First-principles data

[PBEsol] FeCoPtNi (Pmmm), +1.2% biaxial strain in the (010) plane: near-Fermi-level density of states (DOS, window half-width ≈ 0.2 eV) = 0.736 states/eV per atom, Fermi velocity averaged over the Fermi surface = 3.613 10⁵ m/s, DOS spin polarization near E_F = -41.57 %, largest on-site spin moment = 2.856 Bohr magnetons, total energy per atom referenced to zero strain = 2.882 meV per atom, ⟨σ_∥⟩ (tension positive) = 3.154 GPa
[LDA] SnSO4 (Pnma), under 9 GPa pressure: theoretical min. direct gap = 3.819 eV
[CHGNet 0.3.0+D3(BJ) (machine-learned potential)] PbSiP2 (P3m1), under 2 GPa pressure (remark: doubtful: it relaxed to a cell whose proportions differ from the given one's by over 8%): atomic volume = 22.4 Å3/atom
[rigid-ion Morse (force field)] Ba3ZrSn2O9 (Cmmm) (remark: without LO-TO splitting): maximum zone-center phonon frequency (no LO-TO splitting) = 855 cm^-1